Ta diffusion along the Σ3 (111)[1-10] symmetric tilt grain boundary in fcc Rh; DFT-r2SCAN (remark: this method missed its lab check); energy difference between substitutional Ta and the most stable state of Ta there: 0.00 eV; energy of the Ta–vacancy pair on the Rh lattice sites above the Ta ground-state configuration there: 1.41 eV